DFT results

Task: estimate the r²SCAN result for wurtzite AlAs (lattice parameters set to GaAs values).
Answer: bulk modulus 78 GPa
Experiment gives unstrained AlAs (F-43m) a bulk modulus of 75.3 GPa.

Q: What does EAM (force field) give for Co2NiFe in I4/mmm?
A: The bulk modulus is 162 GPa.

Q: What does LDA give for InTlS2-III?
A: The bulk modulus is 60 GPa.

Task: estimate the MACE-MPA-0 (machine-learned potential) result for Cu3FeSb2 in P4mm.
Answer: bulk modulus 86 GPa

Task: estimate the PET-OMat-S (machine-learned potential) result for V3TiO6 in R3, No. 146.
Answer: bulk modulus 188 GPa

Task: estimate the Stillinger-Weber (force field) result for Cd4SeSTe2 in Pm.
Answer: bulk modulus 48 GPa

Task: estimate the GFN1-xTB (tight binding) result for Ga3ScO6 in R3 (on the lattice of Ga3AlO6).
Answer: bulk modulus 112 GPa

Task: estimate the SevenNet-0 (machine-learned potential) result for RuIrGeSi in Pmn21.
Answer: bulk modulus 167 GPa

Q: What does PBEsol give for TiP in Fm-3m, No. 225?
A: The bulk modulus is 148 GPa.

Task: estimate the PET-MAD-S 1.6 (machine-learned potential) result for CuAlGaSe4 in I-4.
Answer: bulk modulus 41 GPa

Q: What does PBEsol give for wurtzite GeC in P6_3mc, No. 186 (B4-type starting model)?
A: The bulk modulus is 186 GPa.

Q: What does PET-OMat-S (machine-learned potential) give for V2CrTa3C6 in C2/m?
A: The bulk modulus is 262 GPa.

Q: What does LDA give for ZrSSe in P3m1, No. 156?
A: The bulk modulus is 44 GPa.

Task: estimate the PBEsol result for NbTaLiNaO6 in R3, No. 146.
Answer: bulk modulus 107 GPa

Q: What does PBEsol give for Ga3Li in Pm-3m, No. 221 (lattice parameters set to LuGa3 values)?
A: The bulk modulus is 34 GPa.

Task: estimate the PBEsol result for TaHf3C4 in P4/mmm, No. 123.
Answer: bulk modulus 272 GPa

Q: What does GFN1-xTB (tight binding) give for AlIn6P5As2 in R3m, No. 160?
A: The bulk modulus is 63 GPa.

Task: estimate the SevenNet-0 (machine-learned potential) result for Ba2SbTaO6 in P4/mmm, No. 123.
Answer: bulk modulus 115 GPa

Q: What does MACE-MPA-0 (machine-learned potential) give for AgW3 in P2/m, No. 10?
A: The bulk modulus is 229 GPa.

Q: What does PBEsol give for Al2NiRh in C2/m, No. 12?
A: The bulk modulus is 171 GPa.

Task: estimate the PBE+D3(BJ) result for CuPt-ordered InGaSb2 in R3m.
Answer: bulk modulus 44 GPa

Q: What does PBEsol give for rocksalt ScAs?
A: The bulk modulus is 93 GPa.

Q: What does PET-MAD-S 1.6 (machine-learned potential) give for SnGe2N4 in R3m?
A: The bulk modulus is 212 GPa.

Q: What does LDA give for CuAgCl2 in P3m1, No. 156 (lattice parameters set to AgCuBr2 values)?
A: The bulk modulus is 24 GPa.

Q: What does PBEsol give for CdPbSe2 in R-3m, No. 166?
A: The bulk modulus is 62 GPa.

Q: What does EAM (force field) give for hcp Pd?
A: The bulk modulus is 195 GPa.
Experiment gives Pd (fcc, Fm-3m) a bulk modulus of 180.8 GPa.

Task: estimate the PBEsol result for SnZrBa2O6 in P4/mmm, No. 123 (lattice parameters set to Sr2ZrSnO6 values).
Answer: bulk modulus 194 GPa

Q: What does PET-OMat-S (machine-learned potential) give for Ga4YCsH4 in P2/m, No. 10?
A: The bulk modulus is 37 GPa.

Q: What does PW91 give for Mg2AsH in P4/mmm, No. 123?
A: The bulk modulus is 60 GPa.

Q: What does MACE-MPA-0 (machine-learned potential) give for PdPtNi in P3m1?
A: The bulk modulus is 200 GPa.

Q: What does PET-OMat-S (machine-learned potential) give for Co7Mo3W3 in R3m, No. 160?
A: The bulk modulus is 236 GPa.

Q: What does MACE-MPA-0 (machine-learned potential) give for Cu3Au-type Zn3Ti?
A: The bulk modulus is 118 GPa.